binary-encounter-Bethe (BEB) theory on G0W0 levels//ωB97X-D3(BJ) predicts that gaseous PtCl (name: platinum monochloride) (remark: not checked against measurements) has an electron-impact ionization rate coefficient (Maxwellian electrons, kT = 2 eV) of 4.9e-16 m³/s, an electron-impact ionization rate coefficient (Maxwellian electrons, kT = 3 eV) of 3.6e-15 m³/s, an electron-impact ionization rate coefficient (Maxwellian electrons, kT = 5 eV) of 2e-14 m³/s and an electron-impact ionization rate coefficient (Maxwellian electrons, kT = 10 eV) of 9.2e-14 m³/s.

binary-encounter-Bethe (BEB) theory on G0W0 levels//ωB97X-D3(BJ) predicts that gaseous MoCl2(CO)2 (name: dicarbonyldichloromolybdenum) (remark: not checked against measurements) has an electron-impact ionization rate coefficient (Maxwellian electrons, kT = 2 eV) of 5.1e-16 m³/s, an electron-impact ionization rate coefficient (Maxwellian electrons, kT = 3 eV) of 3.9e-15 m³/s, an electron-impact ionization rate coefficient (Maxwellian electrons, kT = 5 eV) of 2.5e-14 m³/s and an electron-impact ionization rate coefficient (Maxwellian electrons, kT = 10 eV) of 1.2e-13 m³/s.

binary-encounter-Bethe (BEB) theory on G0W0 levels//ωB97X-D3(BJ) gives gaseous AsH(vinyl) (name: hydrido(vinyl)arsenic) (remark: not checked against measurements) an electron-impact ionization rate coefficient (Maxwellian electrons, kT = 2 eV) of 4.8e-16 m³/s, an electron-impact ionization rate coefficient (Maxwellian electrons, kT = 3 eV) of 3.2e-15 m³/s, an electron-impact ionization rate coefficient (Maxwellian electrons, kT = 5 eV) of 1.8e-14 m³/s and an electron-impact ionization rate coefficient (Maxwellian electrons, kT = 10 eV) of 8.1e-14 m³/s.

binary-encounter-Bethe (BEB) theory on G0W0 levels//ωB97X-D3(BJ) gives gaseous CClBr (name: bromochloromethylene) (remark: not checked against measurements) an electron-impact ionization rate coefficient (Maxwellian electrons, kT = 2 eV) of 2.5e-16 m³/s, an electron-impact ionization rate coefficient (Maxwellian electrons, kT = 3 eV) of 2.1e-15 m³/s, an electron-impact ionization rate coefficient (Maxwellian electrons, kT = 5 eV) of 1.4e-14 m³/s and an electron-impact ionization rate coefficient (Maxwellian electrons, kT = 10 eV) of 6.9e-14 m³/s.

binary-encounter-Bethe (BEB) theory on G0W0 levels//ωB97X-D3(BJ) predicts that gaseous SeMe(SiH3) (name: methyl(silyl)selenium) (remark: not checked against measurements) has an electron-impact ionization rate coefficient (Maxwellian electrons, kT = 2 eV) of 5.3e-16 m³/s, an electron-impact ionization rate coefficient (Maxwellian electrons, kT = 3 eV) of 3.8e-15 m³/s, an electron-impact ionization rate coefficient (Maxwellian electrons, kT = 5 eV) of 2.2e-14 m³/s and an electron-impact ionization rate coefficient (Maxwellian electrons, kT = 10 eV) of 1e-13 m³/s.

binary-encounter-Bethe (BEB) theory on G0W0 levels//ωB97X-D3(BJ) predicts that gaseous NbPhCl4 (name: tetrachloro(phenyl)niobium) (remark: not checked against measurements) has an electron-impact ionization rate coefficient (Maxwellian electrons, kT = 2 eV) of 8.1e-16 m³/s, an electron-impact ionization rate coefficient (Maxwellian electrons, kT = 3 eV) of 6.9e-15 m³/s, an electron-impact ionization rate coefficient (Maxwellian electrons, kT = 5 eV) of 4.5e-14 m³/s and an electron-impact ionization rate coefficient (Maxwellian electrons, kT = 10 eV) of 2.3e-13 m³/s.

binary-encounter-Bethe (BEB) theory on G0W0 levels//ωB97X-D3(BJ) gives gaseous PMe2(NHMe) (name: dimethyl(methylamino)phosphine) (remark: not checked against measurements) an electron-impact ionization rate coefficient (Maxwellian electrons, kT = 2 eV) of 6.1e-16 m³/s, an electron-impact ionization rate coefficient (Maxwellian electrons, kT = 3 eV) of 4.2e-15 m³/s, an electron-impact ionization rate coefficient (Maxwellian electrons, kT = 5 eV) of 2.4e-14 m³/s and an electron-impact ionization rate coefficient (Maxwellian electrons, kT = 10 eV) of 1.2e-13 m³/s.

binary-encounter-Bethe (BEB) theory on G0W0 levels//ωB97X-D3(BJ) predicts that gaseous SbF2Cl (name: chlorodifluoroantimony) (remark: not checked against measurements) has an electron-impact ionization rate coefficient (Maxwellian electrons, kT = 2 eV) of 1e-16 m³/s, an electron-impact ionization rate coefficient (Maxwellian electrons, kT = 3 eV) of 1.1e-15 m³/s, an electron-impact ionization rate coefficient (Maxwellian electrons, kT = 5 eV) of 9.1e-15 m³/s and an electron-impact ionization rate coefficient (Maxwellian electrons, kT = 10 eV) of 5.5e-14 m³/s.

binary-encounter-Bethe (BEB) theory on G0W0 levels//ωB97X-D3(BJ) gives gaseous Ga(allyl)2 (name: bis(allyl)gallium) (remark: not checked against measurements) an electron-impact ionization rate coefficient (Maxwellian electrons, kT = 2 eV) of 1.1e-15 m³/s, an electron-impact ionization rate coefficient (Maxwellian electrons, kT = 3 eV) of 6.6e-15 m³/s, an electron-impact ionization rate coefficient (Maxwellian electrons, kT = 5 eV) of 3.4e-14 m³/s and an electron-impact ionization rate coefficient (Maxwellian electrons, kT = 10 eV) of 1.5e-13 m³/s.

binary-encounter-Bethe (BEB) theory on G0W0 levels//ωB97X-D3(BJ) gives gaseous Sn(NMe2)4 (name: tetrakis(dimethylamido)tin (TDMASn)) (remark: not checked against measurements) an electron-impact ionization rate coefficient (Maxwellian electrons, kT = 2 eV) of 1.5e-15 m³/s, an electron-impact ionization rate coefficient (Maxwellian electrons, kT = 3 eV) of 1e-14 m³/s, an electron-impact ionization rate coefficient (Maxwellian electrons, kT = 5 eV) of 5.7e-14 m³/s and an electron-impact ionization rate coefficient (Maxwellian electrons, kT = 10 eV) of 2.8e-13 m³/s.

binary-encounter-Bethe (BEB) theory on G0W0 levels//ωB97X-D3(BJ) predicts that gaseous In(iPr)2 (name: diisopropylindium) (remark: not checked against measurements) has an electron-impact ionization rate coefficient (Maxwellian electrons, kT = 2 eV) of 1.4e-15 m³/s, an electron-impact ionization rate coefficient (Maxwellian electrons, kT = 3 eV) of 7.6e-15 m³/s, an electron-impact ionization rate coefficient (Maxwellian electrons, kT = 5 eV) of 3.9e-14 m³/s and an electron-impact ionization rate coefficient (Maxwellian electrons, kT = 10 eV) of 1.8e-13 m³/s.

binary-encounter-Bethe (BEB) theory on G0W0 levels//ωB97X-D3(BJ) predicts that gaseous PbBr (name: lead monobromide) (remark: not checked against measurements; too low, as an outer core shell is left out) has an electron-impact ionization rate coefficient (Maxwellian electrons, kT = 2 eV) of 1.2e-15 m³/s, an electron-impact ionization rate coefficient (Maxwellian electrons, kT = 3 eV) of 6.3e-15 m³/s, an electron-impact ionization rate coefficient (Maxwellian electrons, kT = 5 eV) of 2.8e-14 m³/s and an electron-impact ionization rate coefficient (Maxwellian electrons, kT = 10 eV) of 1e-13 m³/s.

binary-encounter-Bethe (BEB) theory on G0W0 levels//ωB97X-D3(BJ) predicts that gaseous RuHCl3 (name: trichlorohydridoruthenium) (remark: not checked against measurements; a ground state's spin is unsure) has an electron-impact ionization rate coefficient (Maxwellian electrons, kT = 2 eV) of 3.6e-16 m³/s, an electron-impact ionization rate coefficient (Maxwellian electrons, kT = 3 eV) of 3.2e-15 m³/s, an electron-impact ionization rate coefficient (Maxwellian electrons, kT = 5 eV) of 2.2e-14 m³/s and an electron-impact ionization rate coefficient (Maxwellian electrons, kT = 10 eV) of 1.1e-13 m³/s.

binary-encounter-Bethe (BEB) theory on G0W0 levels//ωB97X-D3(BJ) gives gaseous HfF4(NHMe2) (name: (dimethylamine)tetrafluorohafnium) (remark: not checked against measurements) an electron-impact ionization rate coefficient (Maxwellian electrons, kT = 2 eV) of 8.7e-17 m³/s, an electron-impact ionization rate coefficient (Maxwellian electrons, kT = 3 eV) of 1.2e-15 m³/s, an electron-impact ionization rate coefficient (Maxwellian electrons, kT = 5 eV) of 1.2e-14 m³/s and an electron-impact ionization rate coefficient (Maxwellian electrons, kT = 10 eV) of 8.1e-14 m³/s.

binary-encounter-Bethe (BEB) theory on Hartree-Fock orbitals with an ωB97M-V threshold predicts that gaseous WO(NMe2) (name: (dimethylamido)oxotungsten) (remark: not checked against measurements) has an electron-impact ionization rate coefficient (Maxwellian electrons, kT = 2 eV) of 4.9e-16 m³/s, an electron-impact ionization rate coefficient (Maxwellian electrons, kT = 3 eV) of 3.2e-15 m³/s and an electron-impact ionization rate coefficient (Maxwellian electrons, kT = 5 eV) of 1.9e-14 m³/s.

binary-encounter-Bethe (BEB) theory on G0W0 levels//ωB97X-D3(BJ) predicts that gaseous NiCl2(C2H4) (name: dichloro(ethylene)nickel) (remark: not checked against measurements) has an electron-impact ionization rate coefficient (Maxwellian electrons, kT = 2 eV) of 2.9e-16 m³/s, an electron-impact ionization rate coefficient (Maxwellian electrons, kT = 3 eV) of 2.7e-15 m³/s, an electron-impact ionization rate coefficient (Maxwellian electrons, kT = 5 eV) of 1.8e-14 m³/s and an electron-impact ionization rate coefficient (Maxwellian electrons, kT = 10 eV) of 9.9e-14 m³/s.

binary-encounter-Bethe (BEB) theory on Hartree-Fock orbitals with an ωB97M-V threshold gives gaseous TiClBr2 (name: dibromochlorotitanium) (remark: not checked against measurements; its ionization threshold is unsure) an electron-impact ionization rate coefficient (Maxwellian electrons, kT = 2 eV) of 3.1e-16 m³/s, an electron-impact ionization rate coefficient (Maxwellian electrons, kT = 3 eV) of 2.9e-15 m³/s and an electron-impact ionization rate coefficient (Maxwellian electrons, kT = 5 eV) of 2e-14 m³/s.